DFT results

Compound	Case	Theory	Remark	Result
monoclinic HfO₂	Rh replacing Hf (Rh_Hf)	r2SCAN with HSE06 band edges	-	ZPL of the conduction-band-to-defect transition (initial charge state 0) 3.74 eV; structural relaxation energy after a defect of charge 0 captures an electron 0.80 eV; mean phonon energy ħω for electron capture at q = 0 65 meV; lower limit on the Huang–Rhys factor for electron capture by a center of charge 0 12.3; classical NMP barrier (e⁻ capture, initial charge state 0) 2.68 eV; 300 K emission peak width (FWHM) for capture of a CBM electron by the 0 charge state 0.58 eV
amorphous Ta₂O₅ with 4.7 OH per 100 Å² of surface	H2 adsorbed on a full inhibitor layer of butylphosphonic acid (bound by BuPO3H2 + OH* → PC4H10O3* + H2O; 4.7 per nm²), A = 1.27 nm² per cell	transition-state theory on r2SCAN+rVV10	this method missed its lab check on layers' densities and losses; one patch of a glass that a learned potential made; the reference surface relaxed to a lower form; the slab has a lower form	Arrhenius activation energy Ea,des for desorption of the intact molecule, T = 250 °C 0.05 eV; log10 of the prefactor of molecular desorption in s⁻¹ at 250 °C 13.4; log10[k_des,mol (s⁻¹)] at 150 °C 12.8; log10[k_des,mol (s⁻¹)] at 250 °C 12.9; log10[k_des,mol (s⁻¹)] at 350 °C 13.0; log10[k_des,mol (s⁻¹)] at 450 °C 13.0